{"compound": "NiRhGe2", "space_group": "Pmc21", "system": "(110) surface", "method": "the study of adsorption in HSE06 (starting from r2SCAN's structures)", "ΔE_ads(CO) at the HSE06 level [eV]": -1.28}